zinc-blende SiGe (F-43m), Sn on Ge's site next to Sn on Ge's site, an ordered alloy by HSE06 (remark: Sn_Ge–Sn_Ge(0) can rearrange into a lower defect; Sn_Ge(0) can rearrange into a lower defect) -> binding energy (positive if they attract) (Sn_Ge(0) + Sn_Ge(0) → Sn_Ge–Sn_Ge(0)) -0.02 eV
monoclinic hafnium(IV) oxide, nearest-neighbor Vac$_{\mathrm{Hf}}$–H$_{\mathrm{i}}$ pair by PBE0 (remark: the host may rearrange around v_Hf–H_i(+1); the host may rearrange around v_Hf(0)) -> binding energy (positive if they attract) (v_Hf(0) + H_i(+1) → v_Hf–H_i(+1)) 0.85 eV
corundum (aluminum(III) oxide), nearest-neighbor Zn$_{\mathrm{Al}}$–Zr$_{\mathrm{Al}}$ pair by PBE0 -> binding energy (positive if they attract) (Zn_Al(+1) + Zr_Al(+1) → Zn_Al–Zr_Al(+2)) -0.13 eV, binding energy (positive if they attract) (Zn_Al(0) + Zr_Al(+1) → Zn_Al–Zr_Al(+1)) 0.30 eV, binding energy (positive if they attract) (Zn_Al(-1) + Zr_Al(+1) → Zn_Al–Zr_Al(0)) 0.73 eV, binding energy (positive if they attract) (Zn_Al(-1) + Zr_Al(0) → Zn_Al–Zr_Al(-1)) 0.23 eV
monoclinic ordered Hf$_{0.5}$Zr$_{0.5}$O$_{2}$ (No. 7), nearest-neighbor La$_{\mathrm{Hf}}$–Y$_{\mathrm{Hf}}$ pair, alloy in an ordered configuration by PBE0 (remark: the host may rearrange around La_Hf–Y_Hf(+1); the host may rearrange around La_Hf(+1)) -> binding energy (positive if they attract) (La_Hf(+1) + Y_Hf(0) → La_Hf–Y_Hf(+1)) 0.84 eV
3C-carborundum (No. 216), nearest-neighbor N$_{\mathrm{C}}$–O$_{\mathrm{C}}$ pair by HSE06 -> binding energy (positive if they attract) (Fermi level at the valence band's top) -0.88 eV, binding energy (positive if they attract) (Fermi level at mid-gap) -0.88 eV, binding energy (positive if they attract) (Fermi level at the conduction band's bottom) -0.17 eV, binding energy (positive if they attract) (between neutral defects) -0.17 eV
monoclinic zirconium(IV) oxide, nearest-neighbor Ge$_{\mathrm{Zr}}$–La$_{\mathrm{Zr}}$ pair by PBE0 (remark: the host may rearrange around Ge_Zr–La_Zr(+1)) -> binding energy (positive if they attract) (Ge_Zr(+1) + La_Zr(0) → Ge_Zr–La_Zr(+1)) 0.70 eV
beta-gallium sesquioxide (No. 12), nearest-neighbor Be$_{\mathrm{Ga}}$–Ti$_{\mathrm{Ga}}$ pair by HSE06 (remark: the host may rearrange around Be_Ga–Ti_Ga(+2)) -> binding energy (positive if they attract) (Fermi level at the host's own trapped hole's level) -0.17 eV
A-type lanthanum sesquioxide, nearest-neighbor Sr$_{\mathrm{La}}$–Y$_{\mathrm{La}}$ pair by HSE06 (remark: the host may rearrange around Sr_La–Y_La(+1); the host may rearrange around Sr_La(+1)) -> binding energy (positive if they attract) (Fermi level at the host's own trapped hole's level) 0.09 eV